Computed values

[r²SCAN] Ag3Al4Ga [Pmn21]: CIE 1976 lightness = 91, a* (CIELAB colour) = 0.00, color parameter b* = 1, chroma (C*ab) = 1
[r²SCAN] Al5Fe4Rh [Pmmm]: max. atomic-sphere spin moment ms = 2.18 Bohr magnetons
[r2SCAN+U+rVV10] Cl6NpTi [C2/m]: on-site magnetic moment m_Np = 3.62 Bohr magnetons, on-site magnetic moment m_Ti = 0.89 Bohr magnetons
[r²SCAN] Mg3ZnIn3 [Cmmm]: avg. Bader charge (Mg) = 1.48 e, avg. Bader charge (Zn) = -1.41 e, avg. Bader charge (In) = -1.01 e
[r²SCAN] EuH6Mg2 [P4/mmm]: G-modulus = 26.7 GPa, elastic modulus = 66.9 GPa, Poisson's ratio (μ) = 0.25, calculated density = 3.10 g cm⁻³, B = 44.9 GPa, AU = 0.68
[r2SCAN+U] Cu8O23Sr16 [P-1]: number of 3d electrons per copper atom in filled states = 9.4, Cu 3d-band center vs. VBM (occupied states) = -3.85 eV, number of 2p electrons per oxygen atom in filled states = 5.3, O 2p-band center vs. VBM (occupied states) = -2.45 eV
[r²SCAN] CdFPSr [P4/nmm]: electric field gradient Vzz at P = 1.03 ×10²¹ V/m², η of the EFG at P = 0.00, electric field gradient Vzz at F = -0.191 ×10²¹ V/m², η of the EFG at F = 0.00
[r²SCAN] Sr2RhAuC [P4/mmm]: product of resistivity and electron mean free path along the least favourable axis = 66.5 ×10⁻¹⁶ Ω m²
[r²SCAN] Au2IrLa4Rh [P2/m]: G-modulus = 24.4 GPa, elastic modulus = 64.8 GPa, Poisson's ratio (μ) = 0.33, calculated density = 9.28 g cm⁻³, B = 63.9 GPa, AU = 0.87
[r²SCAN] Cu4LaY3 [P4/mmm]: electric field gradient Vzz at Cu = 1.32 ×10²¹ V/m², η of the EFG at Cu = 0.90, Cu quadrupolar coupling constant CQ (absolute value) = 7.02 MHz, highest ν_NQR(Cu) = 3.95 MHz
[r²SCAN] ordered In0.4Ga0.4Al0.2 [P4/mbm]: number of 5s electrons per indium atom in filled states = 1.2, occupied In 5s band center relative to the Fermi level = -4.35 eV, number of 5p electrons per indium atom in filled states = 1.6, occupied In 5p band center relative to the Fermi level = -4.04 eV, number of 4s electrons per gallium atom in filled states = 1.2, occupied Ga 4s band center relative to the Fermi level = -5.87 eV
[r²SCAN] BiHfPZr [P-6m2]: CIE 1976 lightness = 73, a* (CIELAB colour) = 0.00, color parameter b* = 1, chroma (C*ab) = 2
[r²SCAN] BaGaInRh2 [P4/nmm]: density of states at the Fermi level = 0.48 per eV per atom
[r²SCAN] Ti3AuN [Cmcm]: number of 3d electrons per titanium atom in filled states = 2.8, occupied Ti 3d band center relative to the Fermi level = -2.08 eV, number of 5d electrons per gold atom in filled states = 9.5, occupied Au 5d band center relative to the Fermi level = -5.48 eV, number of 2p electrons per nitrogen atom in filled states = 4.2, occupied N 2p band center relative to the Fermi level = -5.32 eV
[r2SCAN + SOC] C8H11BF4N6O2 [P-1]: SOC-induced valence-band spin splitting = 0.00 meV, linear spin-splitting coefficient for holes = 0.00 eV Å, spin-orbit-induced spin splitting in the conduction band = 0.00 meV, conduction band spin splitting parameter αc = 0.00 eV Å
[r²SCAN] AlNbNi [Amm2]: free-carrier plasma frequency = 2.31 eV, r.m.s. Fermi speed = 1.93 ×10⁵ m/s, product of resistivity and mean free path = 19.2 ×10⁻¹⁶ Ω m², ωp,min = 1.74 eV, ħω_p (max) = 2.64 eV, best-axis ρλ = 14.8 ×10⁻¹⁶ Ω m²